First-principles data

Formula & Space group & Case & Method & Volume [Å³ per atom] \\
\hline
CrPd$_{2}$Ag & P4/mmm, No. 123 & at a pressure of 16 GPa & r2SCAN & 14.1 \\